Calculated properties

According to HSE06 on r²SCAN geometries, an O atom (bonded to 2 In and 1 Ga; 2.70 Å from the defect) at an O vacancy holding two H (charge 0; as two H on metals; the missing O was bonded to 2 Ga and 2 Zn; nearest metals Ga at 1.8 Å, Zn at 2.1 Å, Ga at 2.7 Å, Zn at 2.7 Å and Zn at 3.6 Å) in low-density a-InGaZnO4 (ρ = 5.24 g/cm³) (remark: such values missed their lab check; a learned potential made the glass; includes a lasting rearrangement of the glass) has a ¹⁷O quadrupole coupling C_Q (eQV_zz/h) of 4.72 MHz.